{"formula": "Pb2SbVO6", "sg": "Amm2", "case": "+2% uniaxial strain along [010]", "xc": "GGA-PBEsol", "density of states N(E) averaged over approximately E_F ± 0.2 eV [states/eV per atom]": 0.342, "spin polarization near the Fermi level [%]": 85.13, "highest spin magnetic moment among all atomic sites [Bohr magnetons]": 1.328, "E_strain [meV atom⁻¹]": 2.773, "uniaxial stress (tension positive) [GPa]": 3.505}
{"formula": "HfZrN2", "sg": "P-6m2", "xc": "GGA-PBE", "density of states N(E) averaged over approximately E_F ± 0.2 eV [states/eV per atom]": 0.269, "average Fermi velocity [10⁵ m/s]": 4.644}
{"formula": "HfZrNbN3", "sg": "Imm2", "case": "+1% uniaxial strain along [100]", "xc": "GGA-PBE", "density of states N(E) averaged over approximately E_F ± 0.2 eV [states/eV per atom]": 0.313, "E_strain [meV atom⁻¹]": 1.276, "uniaxial stress (tension positive) [GPa]": 3.528}
{"formula": "Cd4Se3Te", "sg": "R-3m", "xc": "WC", "density of states N(E) averaged over approximately E_F ± 0.2 eV [states/eV per atom]": 0.220}
{"formula": "ZrTiN2", "sg": "P4/mmm", "xc": "GGA-PBE", "density of states N(E) averaged over approximately E_F ± 0.2 eV [states/eV per atom]": 0.429, "average Fermi velocity [10⁵ m/s]": 7.075}
{"formula": "cubic Laves phase SrRh2", "xc": "RPBE", "density of states N(E) averaged over approximately E_F ± 0.2 eV [states/eV per atom]": 1.220}
{"formula": "Nb2SnC MAX phase", "xc": "AM05", "density of states N(E) averaged over approximately E_F ± 0.2 eV [states/eV per atom]": 0.428}
{"formula": "Ge2Al2Te5", "sg": "P-3m1", "xc": "GGA-PBE", "remark": "doubtful", "density of states N(E) averaged over approximately E_F ± 0.2 eV [states/eV per atom]": 0.151}
{"formula": "OsTcO6", "sg": "P4/mmm", "case": "at 16 GPa", "xc": "r2SCAN meta-GGA", "density of states N(E) averaged over approximately E_F ± 0.2 eV [states/eV per atom]": 0.260}
{"formula": "NaLi6Sc", "sg": "R-3m", "xc": "LAK", "density of states N(E) averaged over approximately E_F ± 0.2 eV [states/eV per atom]": 0.686}
{"formula": "delafossite AuAlO2", "sg": "R-3m", "case": "at 6 GPa", "xc": "revPBE+D3(BJ)", "remark": "doubtful", "density of states N(E) averaged over approximately E_F ± 0.2 eV [states/eV per atom]": 0.028}
{"formula": "AgInO2", "sg": "P3m1", "case": "at 4 GPa", "xc": "r2SCAN meta-GGA", "density of states N(E) averaged over approximately E_F ± 0.2 eV [states/eV per atom]": 0.316, "average Fermi velocity [10⁵ m/s]": 1.280}
{"formula": "Ca2AsVO6", "sg": "I4/m", "case": "on the lattice of Ca2SbVO6", "xc": "DFT-LDA", "density of states N(E) averaged over approximately E_F ± 0.2 eV [states/eV per atom]": 0.512, "spin polarization near the Fermi level [%]": 77.87, "highest spin magnetic moment among all atomic sites [Bohr magnetons]": 1.651}
{"formula": "HfTi3N4", "sg": "Pm-3m", "xc": "WC", "density of states N(E) averaged over approximately E_F ± 0.2 eV [states/eV per atom]": 0.423}
{"formula": "TiAl3-type NbGa3", "xc": "DFT-LDA", "density of states N(E) averaged over approximately E_F ± 0.2 eV [states/eV per atom]": 0.161, "average Fermi velocity [10⁵ m/s]": 3.480}
{"formula": "ZrAl", "sg": "P4/mmm", "case": "+1.6% uniaxial strain along [001], other dimensions held", "xc": "GGA-PBEsol", "density of states N(E) averaged over approximately E_F ± 0.2 eV [states/eV per atom]": 0.757, "average Fermi velocity [10⁵ m/s]": 4.872, "E_strain [meV atom⁻¹]": 2.080, "uniaxial stress (tension positive) [GPa]": 2.397}